DFT results

Compound & Space group & Functional & Mean shortest distance from I to any other atom [Å] & Mean shortest distance from Br to any other atom [Å] \\
\hline
monoclinic IBr$_3$Cl$_4$ & Pm & rVV10 & 2.464 & 2.315 \\